Calculated properties

With DFT (r2SCAN), we obtain for Al$_3$Zn$_5$P$_4$ in Cm (remark: doubtful) a mixing enthalpy with respect to P$\bar{3}$m1 Al$_2$P and P$\bar{3}$m1 Zn$_2$P of 2.679 meV per atom.